Calculations on ZrVW [Imma] (-1.5% biaxial strain in the (001) plane) with rev-vdW-DF2 yield a density of electronic states g(E) within roughly 0.2 eV on either side of the Fermi level of 1.100 states/eV per atom, a strain energy Es of 5.146 meV/atom and a ⟨σ∥⟩ (tension positive) of -3.412 GPa. Calculations on InGa2AlSb4 [R3m] (+3% uniaxial strain along [0001], other dimensions held) with DFT-r2SCAN yield an average nearest-neighbor distance ⟨dNN⟩ of 2.717 Å, a smallest first-neighbour distance of gallium of 2.702 Å and a first-shell Ga bond distance (max.) of 2.709 Å.